DFT results

According to r2SCAN meta-GGA, intermetallic Ag4AuGa (space group #38) has a gallium 4p occupation number per atom of 2.5 and an occupied Ga 4p band center relative to the Fermi level of -3.53 eV.

At the r2SCAN meta-GGA level, intermetallic Mg3PdPt2Ga3 (space group #189) shows a palladium 4d occupation number per atom of 9.3, an occupied Pd 4d band center relative to the Fermi level of -3.74 eV, a platinum 5d occupation number per atom of 9.3, an occupied Pt 5d band center relative to the Fermi level of -3.47 eV, a gallium 4s occupation number per atom of 1.4 and an occupied Ga 4s band center relative to the Fermi level of -6.52 eV.

According to r2SCAN meta-GGA, TmSeO3F (space group #14) has a fluorine 2p occupation number per atom of 5.6 and a VBM-referenced center of mass of the occupied F 2p partial DOS of -3.52 eV.

At the r²SCAN+rVV10 level, SnOF2 (space group #29) shows a tin 5s occupation number per atom of 0.6, a VBM-referenced center of mass of the occupied Sn 5s partial DOS of -6.30 eV, a tin 5p occupation number per atom of 0.8, a VBM-referenced center of mass of the occupied Sn 5p partial DOS of -3.72 eV, an oxygen 2p occupation number per atom of 5.0 and a VBM-referenced center of mass of the occupied O 2p partial DOS of -2.04 eV.

At the r2SCAN meta-GGA level, intermetallic HfAu6In (space group #12) shows an indium 5p occupation number per atom of 2.5 and an occupied In 5p band center relative to the Fermi level of -4.15 eV.

At the r2SCAN meta-GGA level, CoGe (space group C2/m) shows a cobalt 3d occupation number per atom of 8.0, an occupied Co 3d band center relative to the Fermi level of -2.28 eV, a germanium 4s occupation number per atom of 1.4, an occupied Ge 4s band center relative to the Fermi level of -9.79 eV, a germanium 4p occupation number per atom of 2.8 and an occupied Ge 4p band center relative to the Fermi level of -5.17 eV.

According to r2SCAN meta-GGA, PbHBrF2 (space group P21/m) has a lead 6s occupation number per atom of 2.0, a VBM-referenced center of mass of the occupied Pb 6s partial DOS of -5.86 eV, a lead 6p occupation number per atom of 0.9, a VBM-referenced center of mass of the occupied Pb 6p partial DOS of -2.96 eV, a hydrogen 1s occupation number per atom of 0.3 and a VBM-referenced center of mass of the occupied H 1s partial DOS of -7.58 eV.

At the r²SCAN+rVV10 level, Pb2CdO2At2 (space group #12) shows an oxygen 2p occupation number per atom of 5.0, a VBM-referenced center of mass of the occupied O 2p partial DOS of -2.61 eV, an astatine 6p occupation number per atom of 5.4 and a VBM-referenced center of mass of the occupied At 6p partial DOS of -1.69 eV.

According to r2SCAN meta-GGA, NiPd3Te2 (nickel palladium telluride) (space group #72) has a nickel 3d occupation number per atom of 8.9, an occupied Ni 3d band center relative to the Fermi level of -1.71 eV, a palladium 4d occupation number per atom of 9.3, an occupied Pd 4d band center relative to the Fermi level of -2.80 eV, a tellurium 5s occupation number per atom of 1.8 and an occupied Te 5s band center relative to the Fermi level of -12.37 eV.

According to r2SCAN meta-GGA, Ti3NiIr2In2Ga (space group Amm2) has a gallium 4p occupation number per atom of 2.5 and an occupied Ga 4p band center relative to the Fermi level of -3.57 eV.

According to r2SCAN meta-GGA, Cr2AlC (chromium aluminium carbide) (space group #160) has a chromium 3d occupation number per atom of 5.1, an occupied Cr 3d band center relative to the Fermi level of -2.60 eV, an aluminum 3p occupation number per atom of 2.2, an occupied Al 3p band center relative to the Fermi level of -3.84 eV, a carbon 2p occupation number per atom of 3.2 and an occupied C 2p band center relative to the Fermi level of -5.00 eV.

At the r2SCAN meta-GGA level, KAgBiF5 (potassium silver bismuth fluoride) (space group #15) shows a potassium 3p occupation number per atom of 6.0, a VBM-referenced center of mass of the occupied K 3p partial DOS of -11.73 eV, a silver 4d occupation number per atom of 9.9, a VBM-referenced center of mass of the occupied Ag 4d partial DOS of -0.90 eV, a bismuth 6s occupation number per atom of 1.9 and a VBM-referenced center of mass of the occupied Bi 6s partial DOS of -8.02 eV.

According to r2SCAN meta-GGA, intermetallic La4PtSn (space group #11) has a lanthanum 5d occupation number per atom of 2.1, an occupied La 5d band center relative to the Fermi level of -1.63 eV, a lanthanum 4f occupation number per atom of 0.1, an occupied La 4f band center relative to the Fermi level of -1.62 eV, a platinum 5d occupation number per atom of 8.8 and an occupied Pt 5d band center relative to the Fermi level of -3.75 eV.

At the r2SCAN meta-GGA level, ZnTiWO6 (zinc titanium tungsten oxide) (space group #163) shows a zinc 3d occupation number per atom of 9.9, a VBM-referenced center of mass of the occupied Zn 3d partial DOS of -4.06 eV, a titanium 3d occupation number per atom of 1.9, a VBM-referenced center of mass of the occupied Ti 3d partial DOS of -3.18 eV, a tungsten 5d occupation number per atom of 3.0 and a VBM-referenced center of mass of the occupied W 5d partial DOS of -4.33 eV.

According to r²SCAN+rVV10, Cm(NO3)(OH)2 (space group #4) has a number of electrons in occupied 6d states per curium atom of 1.1, a centroid of the occupied Cm 6d PDOS (VBM set to zero) of -3.68 eV, a number of electrons in occupied 5f states per curium atom of 7.1, a centroid of the occupied Cm 5f PDOS (VBM set to zero) of -0.62 eV, a nitrogen 2p occupation number per atom of 1.8 and a VBM-referenced center of mass of the occupied N 2p partial DOS of -8.53 eV.

At the r²SCAN+U level, PbCuPdF6 (lead copper palladium fluoride) (space group #5) shows a lead 6s occupation number per atom of 1.9, a VBM-referenced center of mass of the occupied Pb 6s partial DOS of -5.55 eV, a lead 6p occupation number per atom of 0.6, a VBM-referenced center of mass of the occupied Pb 6p partial DOS of -4.64 eV, a copper 3d occupation number per atom of 9.1 and a VBM-referenced center of mass of the occupied Cu 3d partial DOS of -4.11 eV.